First-principles data

At the PBE level, LiYAgP2 in #47 shows a DOS within ~0.2 eV of E_F of 0.377 states/eV per atom.
According to revPBE, TaW in Pm-3m has a DOS within ~0.2 eV of E_F of 0.731 states/eV per atom and an average v_F of 6.760 10⁵ m/s.
According to SCAN, SnMoSe4 in #10 has a DOS within ~0.2 eV of E_F of 0.513 states/eV per atom.
At the r2SCAN level, VPbS2 in #194 (at the lattice parameters of TaPbS2) (remark: doubtful) shows a DOS within ~0.2 eV of E_F of 0.473 states/eV per atom.
According to PBEsol, ordered ZrGa1.5Al1.5 in #119 has a DOS within ~0.2 eV of E_F of 0.254 states/eV per atom.
According to PBE, an ultrathin sheet of Ti3Se5S (+0.5% in-plane biaxial strain) has a DOS within ~0.2 eV of E_F of 0.237 states/eV per atom, a strain energy per atom of 0.163 meV per atom and an average in-plane stress (tensile positive) of 0.413 N/m.
Experimentally, CoSi2 (Fm-3m) has a Young's modulus of 160 GPa, a C11 of 225 GPa (single crystal, 298 K, ultrasonic) and a C12 of 138 GPa (single crystal, 298 K, ultrasonic). According to PBE, fluorite-type CoSi2 has a DOS within ~0.2 eV of E_F of 0.353 states/eV per atom, an average v_F of 7.351 10⁵ m/s, a G_H of 65.00 GPa, a modulus of elasticity (Hill average) of 174.0 GPa, an elastic stiffness constant C11 of 236.9 GPa and an elastic stiffness constant C12 of 150.6 GPa.
According to PBEsol, Sr3Al2Sn2 in #71 (biaxial ε_∥ = +3%, (001) plane) has a DOS within ~0.2 eV of E_F of 0.327 states/eV per atom, a strain energy per atom of 13.83 meV per atom and a mean biaxial stress (tension positive) of 2.268 GPa.
At the PBE level, MoP in P-6m2 (-2.4% biaxial strain in the (0001) plane, other dimensions held) shows a DOS within ~0.2 eV of E_F of 0.355 states/eV per atom, an average v_F of 6.687 10⁵ m/s, a strain energy per atom of 26.27 meV per atom and a mean biaxial stress (tension positive) of -12.49 GPa.
According to PBEsol+D3(BJ)+SOC, PbSiAs2 in P3m1 has a DOS within ~0.2 eV of E_F of 0.140 states/eV per atom.
At the revPBE level, AuInSn3 in #9 (biaxial ε_∥ = -0.5%, (100) plane) shows a DOS within ~0.2 eV of E_F of 0.426 states/eV per atom and a mean biaxial stress (tension positive) of -0.302 GPa.
According to vdW-DF-C09, an ultrathin sheet of TiSSe has a DOS within ~0.2 eV of E_F of 0.244 states/eV per atom.
According to PBE, NbAl3 in #139 has a DOS within ~0.2 eV of E_F of 0.353 states/eV per atom.
According to rev-vdW-DF2, LaPt4In in #216 (biaxial ε_∥ = +1%, (001) plane) has a DOS within ~0.2 eV of E_F of 0.464 states/eV per atom.
At the MS2 level, B1 ZnTe shows a DOS within ~0.2 eV of E_F of 0.469 states/eV per atom and an average v_F of 6.898 10⁵ m/s.
At the revTPSS level, Ca2CrReO6 in #225 (remark: doubtful) shows a DOS within ~0.2 eV of E_F of 0.227 states/eV per atom, an electron spin polarization in an energy window around E_F of -99.99 % and a maximum local spin moment of 2.360 Bohr magnetons.